| Compound | Space group | System | Functional | Ionization potential [eV] |
|---|---|---|---|---|
| ZrS3 | P21/m | sheet, 2 layers | MS-PBEl | 6.08 |
| As₂BaSe₆Te₂(1 1 0) surface | P1̄ | 4.3 Å film | DFT-HSE06 | 5.05 |
| Cu2HgSiS3Se | Cm | (010) surface, 15.5 Å film | WC | 5.50 |
| F₆LiV(1 0 0) surface | C2/m | 11.3 Å film | DFT-HSE06 | 11.38 |